Simulation summary

Formula; Space group; Case; Method; Remark; Result
bare Ta(110); -; ordered monolayer of the carboxylic acid C7H5F9O2 (R-COOH → RCOO* + ½ H2, R = 1H,1H,2H,2H-perfluorohexyl), 2.61 molecules per nm², 1 per cell; r2SCAN+rVV10 on rev-vdW-DF2 geometries; "not checked against measurements; a carboxylate has bent over, and binds through its carbon too"; monolayer formation energy per molecule from the uncoated substrate and the vapor (negative values favorable) -4.35 eV
[WO2(C2H4NO2)(OH)2]⁻ in aqueous solution; -; "distorted octahedral, singlet, ligand bound by 1 O on N and 1 carbonyl O, protonated at amide N; ligand, in any protonation state: acetohydroxamate"; B3LYP-D4/C-PCM with no outer waters; -; harmonic wavenumber of the highest-frequency mode 3803 cm⁻¹
4H-silicon carbide; -; V(Si)-Mg(Si), lowest-energy structure taken separately for each charge; DFT-HSE06; "the spin is unsure; not checked against measurements"; "lowest principal value of the elastic dipole tensor for q = +1, E_F = E_VBM (positive = expansive) 2.6 eV; intermediate principal value of the elastic dipole tensor (positive = expansive) for charge state +1, Fermi level at the VBM 16.2 eV; most positive principal value of the elastic dipole tensor for charge state +1, Fermi level pinned at the VBM (positive for an expansive defect) 21.0 eV"
the first transition state in the aqueous oxidation of the Si-Si bond of Si(SiH3)(OH)2-SiH3 (a cluster model of silicon) by H2O2; -; "4 further explicit waters, etchant at 1 mol/L, multistep oxidation; at this point: Si-O forms and H transfer"; ωB97M-V/SMD//B3LYP-D4; -; "Si-Si Wiberg bond order (bond to the leaving group) 0.89; central Si atomic charge (IAO) 1.08 e; q_IAO(leaving Si) 0.30 e; Wiberg index of the developing Si···O bond 0.37"
amorphous oxide with a metal composition of In:Ga:Zn = 1:1:2; -; "O atom (bonded to 1 In, 1 Ga and 1 Zn; 3.55 Å from the defect) at an O vacancy holding one H (charge +1; as H on metal; the missing O was bonded to 1 In, 1 Ga and 2 Zn; nearest metals Ga at 1.8 Å, Zn at 2.2 Å, In at 2.5 Å, Zn at 2.9 Å and Ga at 3.2 Å)"; DFT-r2SCAN; "not checked against measurements; a learned potential made the glass; without the cell's charged background, about 0.2 eV higher per unit of positive charge; with the core hole its sign may differ"; "initial-state O 1s binding energy relative to the average for oxygen in the defect-free film -0.29 eV; change in the atom's initial-state O 1s binding energy on introducing the defect 0.08 eV"
a free-standing (111) film of 6 cation layers cut from monoclinic (P21/c) Hf0.5Zr0.5O2; -; Hf and Zr in alternate planes, bare, doped with 1 Sr for Hf and 1 O vacancy per 49 Å² cell, dopants in the second cation layer; one-shot HSE06 on r2SCAN+rVV10 orbitals and geometries; "not checked against measurements; the k-mesh can miss a band edge"; "ionization potential (IP) at the face nearest the dopants 7.33 eV; ionization energy (IE) on the side opposite the dopants 7.68 eV; E_EA at the dopant-side face 2.25 eV; far-side electron affinity 2.60 eV; calculated band-gap energy (counting any surface states) 5.08 eV"
gas-phase ion-pair formation e⁻ + Ta(NMe2) → Ta⁻ + NMe2⁺ (rearranged) + e⁻; -; -; r2SCAN-D4//ωB97X-D3(BJ); "not checked against measurements; an atom's spin-orbit lowering may be too small"; E_th (thermochemical, 0 K) 9.47 eV
O vacancy with Mg in place of Hf beside it near the interface of amorphous HfO2 on amorphous SiO2; -; 0.3 Å into the a-HfO2 from interface 1; DFT-HSE06; one site in one model; spin-only total magnetic moment of the supercell, charge state 0 0.00 μB
Zn at the Rh(111)/TiN(111) coincidence interface with N-terminated TiN; -; area per solute 1.00 nm², supercell with 16:13 surface cells, rotation angle 13.9°, in-plane strains in TiN of -0.4% and -0.4%; DFT-r2SCAN; "not checked against measurements; an idealized interface, with no sites tried inside the TiN; the host has moments that may be an artifact"; E_seg,FS (solute, bulk Rh substitutional site to TiN fracture surface, negative if bound) 0.03 eV
α-cristobalite SiO2(101) with 4.9 Q3 silanols (single Si-OH) per nm²; -; "reaction O-Mg(EtCp)* + O3 → O-Mg(EtCpO3)* (oxidant's insertion; following O-H* + Mg(EtCp)2 → O-Mg(EtCp)* + EtCpH; the grafted Mg is bonded to one O and one OH of the surface), 1.63 nm² surface cell"; HSE06-D3(BJ)//r2SCAN+rVV10; "not checked against measurements; one determinant describes ozone poorly"; "E_a from the adsorbed state 0.42 eV; energy of the transition state above the separated reactants 0.17 eV; reverse barrier 1.45 eV"
hexagonal hafnium diboride; P6/mmm, No. 191; W(Hf); RPBE on r2SCAN geometries; "not checked against measurements; may not be converged with the cell's size"; solution energy of W relative to bulk W and bulk Hf 2.69 eV
regular silicon-silicon bond near the interface of SiO2 on Si0.5Ge0.5(001) biaxially strained to match silicon; -; 1.6 Å deep in Si0.5Ge0.5, measured from interface 1; DFT-HSE06; "one site in one model; shallow levels aren't counted"; sole stable charge state within the Si0.5Ge0.5 band gap 0.00 e
lone Au adatom at a square-microfaceted A step on Ti(0001); -; -; transition-state theory on PBEsol; the same calculation in r2SCAN+rVV10 missed its lab check on barriers; "terrace diffusion hop rate per path at 25 °C 6.7e+09 s⁻¹; terrace diffusion hop rate per path at 100 °C 2e+10 s⁻¹; terrace diffusion hop rate per path at 250 °C 7e+10 s⁻¹"
inward diffusion of O at the Al/Ir-terminated IrAl(110) surface; -; the most weakly bound atom of an adsorbed layer of 5.9 O atoms/nm² (3 per cell), with the others left on the surface, from its most stable site on the surface to that up to 2.15 Å deep; rev-vdW-DF2 + harmonic transition-state theory; "not checked against measurements; rough, as the saddle is mainly a motion of other atoms; the saddle leads to a state with another adatom moved"; "decimal logarithm of the rate constant k in reciprocal seconds at 200 °C -15.5; decimal logarithm of the rate constant k in reciprocal seconds at 300 °C -10.5; decimal logarithm of the rate constant k in reciprocal seconds at 400 °C -7.1"
amorphous ternary oxide containing gallium and zinc in a mole ratio of 1 to 2; -; "Ga atom (bonded to 4 O; 3.43 Å from the defect) at interstitial H (charge -1; as H on metal; nearest metals Zn at 1.6 Å, Ga at 2.9 Å, Zn at 3.0 Å, Zn at 3.2 Å and Ga at 3.4 Å)"; DFT-r2SCAN; "such values missed their lab check; a learned potential made the glass; usually not the lowest form at this charge"; "C_Q(⁷¹Ga) 13.0 MHz; quadrupolar asymmetry 0.43"
O vacancy near the interface of orthorhombic Hf0.5Zr0.5O2(100) on amorphous Al2O3; -; 4.6 Å into the orthorhombic Hf0.5Zr0.5O2 layer from interface 2, coordinated by 1 Hf plus 2 Zr; HISS; "one site in one model; the same calculation in HSE06 missed its lab check"; "effective correlation energy U_eff at charge state +1 0.56 eV; effective correlation energy U_eff at charge state 0 1.25 eV; effective correlation energy U_eff at charge state -1 -0.17 eV"